DFT results

Compound  Symmetry  System  Theory  Result
NaBe4Bi3  R-3m  -  r²SCAN  ΔHf 0.29 eV atom⁻¹
Sc6Mn3AlGa2C3  C2/m  -2.4% uniaxial strain along [100], other dimensions held  r²SCAN  mean NN distance 2.203 Å; minimum distance from C to its nearest neighbors 1.817 Å; longest C–neighbour distance in the first coordination sphere 1.822 Å